According to collision-limit rate theory on ωB97M-V//ωB97X-D3(BJ), the protolysis reaction IrCl3(g) + CH3CH(CH3)OH(g) → Ir(CH3CH(CH3)O)Cl2(g) + HCl(g) (remark: this method missed its lab check on rates; no saddle was found, and the real rate may be far lower; needs a change of spin, so may be far slower; the pair may be trapped as a complex; strong spin-orbit coupling is left out) has a log10 of an upper bound on the reaction probability per collision (100 °C, singlet path, high-pressure limit) of -3.5, a log10 of an upper bound on the reaction probability per collision (200 °C, singlet path, high-pressure limit) of -3.4, a log10 of an upper bound on the reaction probability per collision (300 °C, singlet path, high-pressure limit) of -3.3 and a log10 of an upper bound on the reaction probability per collision (400 °C, singlet path, high-pressure limit) of -3.2. According to HSE06-D3(BJ)//r²SCAN+rVV10, the reaction O-H* + ZrCl4 → O-ZrCl3* + HCl (first ligand exchange) on hydroxylated monoclinic-phase HfO$_{2}$ ($\bar{1}$11), OH site density 2.3 per nm² terminal plus 2.3 per nm² bridging (surface supercell of 1.31 nm²) (remark: not checked against measurements; other bonds change too) has a precursor-state adsorption energy before reaction (negative = bound) of -3.27 eV. At the HSE06+D3(BJ)//r²SCAN+rVV10 level, a 2-atom Re cluster on α-cristobalite SiO2(101) with 4.9 F per nm² (unreacted with the surface) (remark: the same calculation in r2SCAN+rVV10 missed its lab check; may include a change of the surface itself; rests on an intact structure that is metastable against reacting with the surface) shows an energy change on going from the flat-lying to the heaped or upright form of -0.11 eV. At the r²SCAN on HSE06 geometries level, the (Zn$_{Ga}$ + Zn$_{Ga}$) complex in zinc-blende GaP (q = -1, S = 1/2, approximately C_2v symmetry) (remark: probably depends on the cell's size) shows a total net spin on gallium atoms of 0.07 electrons, a total net spin on phosphorus atoms of 0.87 electrons and a total net spin on zinc atoms of 0.06 electrons. At the DFT-PBEsol level, wurtzite ZnO with 4.17% of the anions replaced by S (unstressed, Zn$_{48}$O$_{46}$S$_{2}$ simulation cell, collective (uniform) polarization switching through a layered hexagonal intermediate structure) (remark: not checked against measurements) shows a polarisation switching barrier of 140.4 meV per formula unit, an energy difference between the reversed and initial states at fixed dopant positions of 0.0 meV per formula unit and a half the switched polarization along c of 84.5 μC/cm². According to r²SCAN molecular dynamics, the recoil ejection of MoF from the surface of clean Mo(110) surface after addition of 4.8 F/nm² (whole MoF group kicked away from the surface along its normal, ligands shared with neighbours included, 10 Mo-Mo, 1 Mo-F and 2 F-Mo surface bonds, Mo 1.37 Å below the topmost atom, 0.84 nm² slab cell at 0 K, single trajectory, 9.81 eV recoil) has a perpendicular kinetic energy E$_{⊥}$ of MoF at 14.33 fs of 8.13 eV, a perpendicular kinetic energy E$_{⊥}$ of MoF at 29.41 fs of 5.87 eV, a perpendicular kinetic energy E$_{⊥}$ of MoF at 46.13 fs of 4.61 eV, a perpendicular kinetic energy E$_{⊥}$ of MoF at 63.99 fs of 3.63 eV, a perpendicular kinetic energy E$_{⊥}$ of MoF at 86.7 fs of 2.59 eV and a perpendicular kinetic energy E$_{⊥}$ of MoF at 112.85 fs of 1.72 eV. According to HSE06 on r²SCAN+rVV10 geometries, wurtzite Al0.67Sc0.33N with Zn on 4.17% of the cation sites and Hf on 4.17% of the cation sites (stress-free, one quasi-random Al28Sc16Hf2Zn2N48 cell) (remark: this method missed its lab check) has a calculated E$_{gap}$ (counting any defect levels) of 4.02 eV. According to transition-state theory on rev-vdW-DF2 with r²SCAN+rVV10's prefactor, Al single adatom on anatase TiO$_{2}$ (101), no adsorbates (remark: the same calculation in r2SCAN+rVV10 missed its lab check on barriers; the adatom is metastable, as it's lower once it enters or rearranges the surface; it lies within the top layers, so is no ordinary adatom) has an adatom hop rate per path along the easy diffusion direction at 25 °C of 2.9e-09 s⁻¹, an adatom hop rate per path along the easy diffusion direction at 100 °C of 9.3e-05 s⁻¹, an adatom hop rate per path along the easy diffusion direction at 250 °C of 13 s⁻¹ and an adatom hop rate per path along the easy diffusion direction at 400 °C of 9900 s⁻¹. At the hybrid DFT (HSE06) level, the (Y$_{Al}$ + V$_{O}$) complex in corundum (Al$_{2}$O$_{3}$) (charge +1, spin 1/2, about C1 symmetry, nucleus: Al with 5 O at 1.75 to 1.97 Å, 3.83 Å from the atom with the most spin) shows an e²qQ/h of ²⁷Al of 5.90 MHz, an EFG asymmetry parameter η of 0.62, a net unpaired spin inside the atomic Voronoi polyhedron of 0.082 electrons, a net s-electron spin within the atom's projector augmented-wave sphere of 0.003 electrons, a p-orbital spin population in the atom's PAW sphere of 0.008 electrons and a d-projected spin magnetization within the atom's PAW sphere of 0.006 electrons. According to HSE06-D3//r²SCAN+rVV10, GaEt3 adsorbed on Ge(100)-(2×1), with one OH and one H on each dimer, and every OH on the same side of the row (coverage 0.78 per nm², reacted: split into GaC4H11O (with OH from the surface, on O) and C2H5 (on Ge), 1 Ga-C bond opened) (remark: not checked against measurements; other products may be lower) has a ΔE$_{ads}$, reactive, from the gas phase (exothermic < 0) of -1.96 eV. At the HSE06 on r²SCAN geometries level, an O atom (bonded to 1 In and 3 Ga; 3.05 Å from the defect) at interstitial H (charge +1; as a hydroxyl; nearest metals Ga at 2.5 Å, In at 2.6 Å, Ga at 2.7 Å, In at 2.9 Å and Ga at 2.9 Å) in amorphous oxide with a metal composition of In:Ga:Zn = 2:3:1 (remark: such values missed their lab check; a learned potential made the glass) shows a ¹⁷O QCC (C_Q) of 4.78 MHz. At the DFT (r2SCAN) level, a Ga atom (bonded to 4 O; 3.65 Å from the defect) at interstitial H (charge +1; as a hydroxyl; nearest metals Ga at 2.4 Å, Ga at 2.4 Å, Ga at 2.7 Å, In at 3.1 Å and Ga at 3.1 Å) in amorphous oxide with a metal composition of In:Ga:Zn = 1:4:1 (remark: not checked against measurements; a learned potential made the glass; without the cell's charged background, about 0.2 eV higher per unit of positive charge; with the core hole its sign may differ) shows an initial-state Ga 1s core-level shift (CLS) from the mean Ga binding energy in the defect-free film of 0.05 eV and an initial-state Ga 1s core-level binding energy shift relative to the same atom in the defect-free structure of 0.16 eV. At the RPBE ΔSCF on r²SCAN+rVV10 geometries level, a C atom (in C7H9; bonded to H and 2 C; C-C 1.39 to 1.44 Å) of the adsorbed product of the step Ru(EtCp)2 → Ru(EtCp)* + EtCp* on Ir(111) with one fcc-bound O atom per four top-layer Ir atoms (2×2 periodicity) (adsorbate coverage of 0.98 per nm²) (remark: its lab check passed, but had no case like this; the product may have lower forms) shows a C 1s core-level binding energy relative to E$_{F}$ (calibrated against one experimental peak) of 283.36 eV. At the r²SCAN with half a core hole level, an O atom (neighbours Ga at 1.80 Å (which has 4 O), Zn at 1.89 Å (4 O), In at 2.05 Å (5 O)) in amorphous In-Ga-Zn oxide (In:Ga:Zn = 1:2:1) (defect-free, quenched sample 5, rearranged to a lower form, 1 eV broadening, energy scale calibrated to ZnO's measured peak) (remark: such values missed their lab check; a learned potential made the glass) shows a X-ray absorption onset E$_{onset}$ at the O K edge (0.25 Mb criterion) of 531.96 eV, a spectral centroid E$_{c}$ of the oxygen K-edge absorption in the range 528 to 548 eV of 539.27 eV, an energy position of peak 1 of 4 in the O K-edge X-ray absorption near-edge structure of 534.8 eV, an energy of the 2nd of 4 maxima in the oxygen K-edge X-ray absorption spectrum of 536.3 eV, an O K-edge XANES peak position (peak 3 of 4) of 538.6 eV and an O K-edge NEXAFS peak position (4th of 4) of 540.6 eV. At the DD-PBE0 on HSE06 geometries level, the (N$_{P}$ + O$_{P}$) complex in zinc-blende InP [F$\bar{4}$3m, no. 216] (charge 0, spin 1/2, about Cs symmetry, nucleus: In with 1 N at 2.23 Å and 3 P at 2.58 to 2.59 Å, 3.72 Å from the atom with the most spin) (remark: the isotropic part lacks core polarization) shows an isotropic hyperfine coupling constant a$_{iso}$ for ¹¹⁵In of 188 MHz and a ¹¹⁵In dipolar hyperfine coupling T (A∥ = A$_{iso}$ + 2T) of 8.03 MHz. At the B2GP-PLYP-D3(BJ)//ωB97X-D3(BJ) level, the gas-phase dissociative ionization e⁻ + Fe(CO)3(thf) → Fe(CO)2(thf) + CO⁺ + 2 e⁻ (thf: tetrahydrofuran) (remark: not checked against measurements; spin-contaminated) shows a minimum energy thermochemically required for the reaction at 0 K of 15.86 eV. At the rev-vdW-DF2 level, Al(C$_{2}$H$_{5}$)$_{3}$ on Al/Ni-terminated NiAl(110) + 0.6 iPr-amd/nm² precoverage (1.64 nm² cell, iPr-amd: N,N'-diisopropylacetamidinate) shows a closest Al(ads)–Ni(surf) contact of 2.61 angstrom, a shortest Al_ads–Al_surf distance of 2.73 angstrom, a closest C(ads)–Al(surf) contact of 2.21 angstrom, a longest intra-adsorbate Al-C bond length of 2.27 angstrom and a longest C-C bond length in the adsorbate of 1.54 angstrom. According to HISS, interstitial O near the Si(001)/Si$_{2}$N$_{2}$O interface (2.6 Å from interface 2 on the amorphous Si$_{2}$N$_{2}$O side, Fermi level at the Si VBM, O$_{2}$ molecules as reference, 3 Si neighbours (q = 0), 3 Si neighbours (q = -2)) (remark: one site in one model; not checked against measurements) has a formation energy (q = 0) of -3.15 eV and a formation energy (q = -2) of 1.11 eV. At the PBEsol on rescaled r²SCAN geometries level, a free-standing 0.59 nm thick (001) film of TaAs [I41md] (4 atomic layers, unlike faces with the top one Ta-terminated, with 8.4 F atoms/nm² adsorbed in an ordered layer on the top face) (remark: this method missed its lab check on elements' work functions) shows a work function Φ averaged over both faces of 5.45 eV. According to rev-vdW-DF2//r²SCAN+rVV10, the removal of one surface atom as Nb(g) on Nb(110) + 3.3 S/nm² (adsorbed on the bare surface) (cell area 0.92 nm²) (remark: not checked against measurements; an upper bound) has a lowest-energy removal cost among the sites examined, any ligands taken off the surface of 8.53 eV. At the DFT (r2SCAN) level, a B$_{i}$ center in BN [F$\bar{4}$3m, no. 216] (charge -1, Cs but nearly C2v symmetry, local vibrational mode: the highest of 3, mainly a stretch of N-B) shows a KE(defect B)/KE(mode) of 0.51, a mode kinetic energy fraction on N at 1.32 Å from the defect's B of 0.45 and an angle of the mode eigenvector to a ⟨100⟩ axis at the defect's boron atom of 3 °. According to DFT-PBEsol, Ru diffusion along the Σ5 (310)[001] symmetric tilt grain boundary in fcc Rh (remark: the same calculation in r2SCAN missed its lab check; may depend on the cell's width) has a Q ∥ [1$\bar{3}$0] (incl. any defect formation) of 1.70 eV. According to LC-ωPBE-D3(BJ)/SMD//B3LYP-D4, the oxidation of the Ge–Si bond in SiGe (modeled by the cluster GeH$_{2}$(OH)-SiH$_{3}$) by H$_{2}$O$_{2}$ combined with NH$_{3}$ in aqueous solution (nonconcerted oxidation, 3 additional explicit H₂O, 1 M preformed etchant complex) (remark: this method missed its lab check; ωB97M-V's barriers for Ge and SiGe are far above those from measured etch rates) has a Δ‡G at 25 °C (greatest increase from the reactants or any preceding local minimum) of 100.9 kJ mol⁻¹ and a lg(k/s⁻¹) per bond from Eyring theory at 25 °C and c(preassociated etchant) = 1 mol/L of -4.9. At the HSE06 on r²SCAN geometries level, an O atom (bonded to 1 In and 3 Zn; 2.89 Å from the defect) at an O vacancy holding one H (charge -1; as H on metal; the missing O was bonded to 1 In and 2 Zn; nearest metals Zn at 1.9 Å, Zn at 2.0 Å, In at 2.4 Å, In at 2.7 Å and Zn at 2.8 Å) in amorphous oxide with a metal composition of In:Ga:Zn = 5:1:6 (remark: such values missed their lab check; a learned potential made the glass; metals trap two of the electrons, and in HSE06 such forms are almost never as stable as charge +1) shows a ¹⁷O QCC (C_Q) of -2.11 MHz.